When SrPbTe₂ (P4/mmm, tetragonal) is calculated with r²SCAN, the bulk modulus is 38 GPa.
We ran BEEF-vdW on Ga₂ZnN (Cmcm, orthorhombic) (remark: doubtful: it includes the strain energy of another functional's geometry) and found that its heat of formation is 0.23 eV atom⁻¹.
When ScMn6Al2Ge4 (P-6m2) (spins ferromagnetic) is calculated with r²SCAN, the calculated energy band gap is 0.00 eV.
We ran PET-OMat-S+D3(BJ) (machine-learned potential) on HSbTe₂ (C2/m, monoclinic) and found that its heat of formation is 0.05 eV atom⁻¹.
We ran r²SCAN on Hf2Ti2Al3 (P6/mmm) (+3% uniaxial strain along [1-100], other dimensions held) and found that its near-Fermi-level density of states (DOS, window half-width ≈ 0.2 eV) is 0.439 states/eV per atom, its strain energy per atom is 11.45 meV per atom and its uniaxial normal stress (compression negative) is 7.005 GPa.
When ordered Zn₀.₇₅Hg₀.₂₅S₀.₇₅Te₀.₁₂₅Se₀.₁₂₅ (Imm2, orthorhombic) ((001)-plane biaxial strain: -1.6%) is calculated with HSE06, the m_e* is 0.15 m_0.
We ran GGA-PBEsol on CoNi3 (Pmmn) and found that its heat of formation is 0.01 eV atom⁻¹.
When BaCdO2 (P3121) is calculated with GGA-PBEsol (remark: doubtful), the directionally averaged hole effective mass (harmonic mean) is 4.638 m_0.